First-principles data

- Al3 Cu1 Ni1 Pd1 Zr3 [P-6]: DFT-PBEsol density of states within about 0.2 eV of the Fermi energy 0.595 states/eV per atom, VRH shear modulus G 60.53 GPa, Hill-averaged Young's modulus 159.1 GPa, c11 215.5 GPa, c12 83.81 GPa, c13 127.0 GPa
- F6 Mn1 Pb1 Zn1 [P312]: DFT-PBEsol ΔHf -2.30 eV/atom
- Cu1 F4 Na2 [P21/c], +2.4% biaxial strain in the (010) plane, other dimensions held: vdW-DF maximum local spin moment 0.661 μB, E(ε) − E(0) 4.632 meV/atom, half-trace of the in-plane stress tensor (compression negative) 2.140 GPa
- Au1 Na1 S2 [C2/m]: DFT-HSE06 (remark: doubtful: it includes the strain energy of another functional's geometry) ΔHf -0.51 eV/atom
- tungsten diselenide [P-6m2], at 1 GPa: DFT-HSE06 calculated bandgap 1.50 eV; vs experiment: WSe2 (P63/mmc) at ambient pressure: band gap = 1.22 eV (indirect)
- La2 N2 S2 Ti1 [I4/mmm]: PET-OMAD-S (machine-learned potential) lowest q = 0 optical phonon frequency ν_opt (minus sign if imaginary) -117.6 cm^-1
- B5 Ga1 N4 P2 [P-6m2]: rVV10 lowest q = 0 optical phonon frequency ν_opt (minus sign if imaginary) -211.4 cm^-1
- Pd4 Sb1 Sn1 [P4mm]: DFT-HSE06 lowest q = 0 optical phonon frequency ν_opt (minus sign if imaginary) 48.84 cm^-1